Computed values

With scalar-relativistic r²SCAN, we obtain for an isolated neutral Mo–I atom pair (state: lowest found, energy reference: free atoms) (remark: not checked against measurements) an interaction energy at a separation of 1.4 Å of 55.58 eV, an interaction energy at a separation of 1.5 Å of 36.86 eV, an interaction energy at a separation of 1.6 Å of 24.09 eV, an interaction energy at a separation of 1.8 Å of 9.067 eV, an interaction energy at a separation of 2 Å of 2.011 eV and an interaction energy at a separation of 2.2 Å of -1.187 eV.
Calculations on an isolated pair of neutral Fe and Te atoms (lowest electronic state found, relative to the separate atoms) with scalar-relativistic CCSD(T) (remark: not checked against measurements) yield an interaction energy at a separation of 0.3 Å of 8469.6 eV, an interaction energy at a separation of 0.35 Å of 5724.7 eV, an interaction energy at a separation of 0.4 Å of 4006.7 eV, an interaction energy at a separation of 0.45 Å of 2893.5 eV, an interaction energy at a separation of 0.5 Å of 2085.4 eV and an interaction energy at a separation of 0.6 Å of 1115.2 eV.
With scalar-relativistic MP2, we obtain for an isolated neutral Cr–Re atom pair (state: lowest found, energy reference: free atoms) (remark: not checked against measurements; lacks spin-orbit coupling, which matters here; less sure, as one determinant describes the pair poorly; far from CCSD(T), as second order isn't enough) an interaction energy at a separation of 1.6 Å of -2.764 eV.
Calculations on an isolated neutral O–Cs atom pair (state: lowest found, energy reference: free atoms) with scalar-relativistic LDA (remark: not checked against measurements) yield an interaction energy at a separation of 1.8 Å of -3.202 eV and an interaction energy at a separation of 2 Å of -3.967 eV.
Calculations on an isolated pair of neutral B and Ne atoms (lowest electronic state found, relative to the separate atoms) with scalar-relativistic ωB97M-V (remark: not checked against measurements) yield an interaction energy at a separation of 0.05 Å of 10372.0 eV, an interaction energy at a separation of 0.07 Å of 6650.6 eV, an interaction energy at a separation of 0.1 Å of 3994.3 eV, an interaction energy at a separation of 0.125 Å of 2816.6 eV, an interaction energy at a separation of 0.15 Å of 2071.1 eV and an interaction energy at a separation of 0.2 Å of 1224.1 eV.
Calculations on an isolated neutral Fe–Ga atom pair (state: lowest found, energy reference: free atoms) with scalar-relativistic ωB97M-V (remark: not checked against measurements) yield an interaction energy at a separation of 0.25 Å of 8515.4 eV, an interaction energy at a separation of 0.3 Å of 5525.3 eV, an interaction energy at a separation of 0.35 Å of 3796.1 eV, an interaction energy at a separation of 0.4 Å of 2591.4 eV, an interaction energy at a separation of 0.45 Å of 1780.1 eV and an interaction energy at a separation of 0.5 Å of 1256.1 eV.
Calculations on an isolated neutral Ne–Se atom pair (state: lowest found, energy reference: free atoms) with scalar-relativistic MP2 (remark: not checked against measurements) yield an interaction energy at a separation of 0.15 Å of 11265.1 eV, an interaction energy at a separation of 0.2 Å of 6529.7 eV, an interaction energy at a separation of 0.25 Å of 4169.5 eV, an interaction energy at a separation of 0.3 Å of 2738.9 eV, an interaction energy at a separation of 0.35 Å of 1859.2 eV and an interaction energy at a separation of 0.4 Å of 1301.9 eV.
Calculations on an isolated neutral Ir–Hg atom pair (state: lowest found, energy reference: free atoms) with scalar-relativistic r²SCAN (remark: not checked against measurements; lacks spin-orbit coupling, which matters here) yield an interaction energy at a separation of 2 Å of 3.386 eV, an interaction energy at a separation of 2.2 Å of 0.566 eV, an interaction energy at a separation of 2.4 Å of -0.540 eV and an interaction energy at a separation of 2.6 Å of -0.805 eV.
Calculations on an isolated neutral Be–Hg atom pair (state: lowest found, energy reference: free atoms) with scalar-relativistic CCSD(T) (remark: not checked against measurements) yield an interaction energy at a separation of 0.15 Å of 9239.6 eV, an interaction energy at a separation of 0.2 Å of 5121.6 eV, an interaction energy at a separation of 0.3 Å of 2090.7 eV, an interaction energy at a separation of 0.35 Å of 1431.4 eV, an interaction energy at a separation of 0.4 Å of 1005.1 eV and an interaction energy at a separation of 0.45 Å of 724.5 eV.
Calculations on an isolated neutral Li–Os atom pair (state: lowest found, energy reference: free atoms) with scalar-relativistic CCSD(T) (remark: not checked against measurements) yield an interaction energy at a separation of 0.125 Å of 9473.8 eV, an interaction energy at a separation of 0.15 Å of 6738.8 eV, an interaction energy at a separation of 0.2 Å of 3716.1 eV, an interaction energy at a separation of 0.25 Å of 2258.3 eV, an interaction energy at a separation of 0.3 Å of 1477.1 eV and an interaction energy at a separation of 0.35 Å of 1010.4 eV.
Calculations on an isolated neutral C–S atom pair (state: lowest found, energy reference: free atoms) with scalar-relativistic r²SCAN (remark: not checked against measurements) yield an interaction energy at a separation of 0.8 Å of 64.60 eV, an interaction energy at a separation of 0.9 Å of 35.16 eV, an interaction energy at a separation of 1 Å of 16.43 eV, an interaction energy at a separation of 1.1 Å of 5.126 eV, an interaction energy at a separation of 1.2 Å of -1.416 eV and an interaction energy at a separation of 1.3 Å of -4.977 eV.
With scalar-relativistic PBE0, we obtain for an isolated neutral Ar–As atom pair (state: lowest found, energy reference: free atoms) (remark: not checked against measurements) an interaction energy at a separation of 1.1 Å of 73.13 eV, an interaction energy at a separation of 1.2 Å of 48.79 eV, an interaction energy at a separation of 1.3 Å of 32.55 eV, an interaction energy at a separation of 1.4 Å of 21.84 eV, an interaction energy at a separation of 1.5 Å of 14.81 eV and an interaction energy at a separation of 1.6 Å of 10.20 eV.
Calculations on an isolated neutral Br–Ba atom pair (state: lowest found, energy reference: free atoms) with scalar-relativistic LDA (remark: not checked against measurements) yield an interaction energy at a separation of 1.3 Å of 78.21 eV, an interaction energy at a separation of 1.4 Å of 54.03 eV, an interaction energy at a separation of 1.5 Å of 36.96 eV, an interaction energy at a separation of 1.6 Å of 24.69 eV, an interaction energy at a separation of 1.8 Å of 9.734 eV and an interaction energy at a separation of 2 Å of 2.010 eV.
Calculations on an isolated pair of neutral F and Sr atoms (lowest electronic state found, relative to the separate atoms) with scalar-relativistic ωB97M-V (remark: not checked against measurements) yield an interaction energy at a separation of 0.45 Å of 962.9 eV, an interaction energy at a separation of 0.5 Å of 720.0 eV, an interaction energy at a separation of 0.6 Å of 419.6 eV, an interaction energy at a separation of 0.7 Å of 244.4 eV, an interaction energy at a separation of 0.8 Å of 141.9 eV and an interaction energy at a separation of 0.9 Å of 83.46 eV.
With scalar-relativistic CCSD(T), we obtain for an isolated neutral H–Pd atom pair (state: lowest found, energy reference: free atoms) (remark: not checked against measurements) an interaction energy at a separation of 0.6 Å of 55.67 eV, an interaction energy at a separation of 0.7 Å of 30.05 eV, an interaction energy at a separation of 0.8 Å of 16.05 eV, an interaction energy at a separation of 0.9 Å of 8.042 eV, an interaction energy at a separation of 1 Å of 3.339 eV and an interaction energy at a separation of 1.1 Å of 0.563 eV.
Calculations on an isolated neutral Co–Mo atom pair (state: lowest found, energy reference: free atoms) with scalar-relativistic r²SCAN (remark: not checked against measurements) yield an interaction energy at a separation of 0.25 Å of 11469.2 eV, an interaction energy at a separation of 0.3 Å of 7394.5 eV, an interaction energy at a separation of 0.35 Å of 4946.2 eV, an interaction energy at a separation of 0.4 Å of 3445.3 eV, an interaction energy at a separation of 0.45 Å of 2455.9 eV and an interaction energy at a separation of 0.5 Å of 1794.4 eV.
Calculations on an isolated pair of neutral Ge atoms (lowest electronic state found, relative to the separate atoms) with scalar-relativistic PBE0 (remark: not checked against measurements) yield an interaction energy at a separation of 0.25 Å of 10398.7 eV, an interaction energy at a separation of 0.3 Å of 6846.5 eV, an interaction energy at a separation of 0.35 Å of 4511.3 eV, an interaction energy at a separation of 0.4 Å of 3098.7 eV, an interaction energy at a separation of 0.45 Å of 2220.8 eV and an interaction energy at a separation of 0.5 Å of 1620.9 eV.
Calculations on an isolated neutral Pd–Pt atom pair (state: lowest found, energy reference: free atoms) with scalar-relativistic CCSD(T) (remark: not checked against measurements; lacks spin-orbit coupling, which matters here) yield an interaction energy at a separation of 1.1 Å of 166.4 eV, an interaction energy at a separation of 1.2 Å of 106.0 eV, an interaction energy at a separation of 1.3 Å of 67.35 eV, an interaction energy at a separation of 1.4 Å of 42.38 eV, an interaction energy at a separation of 1.5 Å of 26.15 eV and an interaction energy at a separation of 1.6 Å of 15.64 eV.
Calculations on an isolated neutral B–Br atom pair (state: lowest found, energy reference: free atoms) with scalar-relativistic CCSD(T) (remark: not checked against measurements) yield an interaction energy at a separation of 0.125 Å of 8360.7 eV, an interaction energy at a separation of 0.15 Å of 6031.6 eV, an interaction energy at a separation of 0.2 Å of 3447.8 eV, an interaction energy at a separation of 0.25 Å of 2184.3 eV, an interaction energy at a separation of 0.3 Å of 1496.1 eV and an interaction energy at a separation of 0.35 Å of 1063.2 eV.
Calculations on an isolated neutral Ag–W atom pair (state: lowest found, energy reference: free atoms) with scalar-relativistic ωB97M-V (remark: not checked against measurements) yield an interaction energy at a separation of 0.9 Å of 408.5 eV and an interaction energy at a separation of 1 Å of 249.8 eV.
Calculations on an isolated neutral Rh–Te atom pair (state: lowest found, energy reference: free atoms) with scalar-relativistic LDA (remark: not checked against measurements) yield an interaction energy at a separation of 0.8 Å of 641.8 eV, an interaction energy at a separation of 0.9 Å of 402.0 eV, an interaction energy at a separation of 1 Å of 257.9 eV, an interaction energy at a separation of 1.1 Å of 166.3 eV, an interaction energy at a separation of 1.2 Å of 105.8 eV and an interaction energy at a separation of 1.3 Å of 66.24 eV.
Calculations on an isolated neutral Te–Cs atom pair (state: lowest found, energy reference: free atoms) with scalar-relativistic LDA (remark: not checked against measurements) yield an interaction energy at a separation of 0.8 Å of 793.4 eV, an interaction energy at a separation of 0.9 Å of 510.3 eV, an interaction energy at a separation of 1 Å of 332.6 eV, an interaction energy at a separation of 1.1 Å of 223.4 eV, an interaction energy at a separation of 1.2 Å of 153.8 eV and an interaction energy at a separation of 1.3 Å of 107.7 eV.
Calculations on an isolated neutral N–Ca atom pair (state: lowest found, energy reference: free atoms) with scalar-relativistic ωB97M-V (remark: not checked against measurements) yield an interaction energy at a separation of 0.9 Å of 39.73 eV, an interaction energy at a separation of 1 Å of 22.97 eV, an interaction energy at a separation of 1.1 Å of 13.50 eV, an interaction energy at a separation of 1.2 Å of 8.014 eV, an interaction energy at a separation of 1.3 Å of 4.625 eV and an interaction energy at a separation of 1.4 Å of 2.365 eV.
Calculations on an isolated pair of neutral Ba and Tl atoms (lowest electronic state found, relative to the separate atoms) with scalar-relativistic CCSD(T) (remark: not checked against measurements) yield an interaction energy at a separation of 0.45 Å of 6632.7 eV, an interaction energy at a separation of 0.5 Å of 4825.5 eV, an interaction energy at a separation of 0.6 Å of 2692.4 eV, an interaction energy at a separation of 0.7 Å of 1568.4 eV, an interaction energy at a separation of 0.8 Å of 962.0 eV and an interaction energy at a separation of 0.9 Å of 605.0 eV.